First-principles data

compound  system  method  remark  oxygen K-edge photoabsorption cross section at peak 1 of 4 [Mb]  maximum cross-section σ_max of O K-edge absorption peak 2 of 4 [Mb]  O K-edge XANES peak cross-section (peak 3 of 4) [Mb]  σ_abs at the 4th of 4 O K-edge maxima [Mb]
amorphous oxide with a metal composition of In:Ga:Zn = 3:2:1  O atom (neighbours Ga at 1.79 Å (which has 4 O), Zn at 2.01 Å (5 O), In at 2.06 Å (5 O)), defect-free, quenched sample 6, 1 eV broadening, energy scale calibrated to ZnO's measured peak  r2SCAN with a full core hole  not checked against measurements; a learned potential made the glass  0.94  0.91  0.55  0.39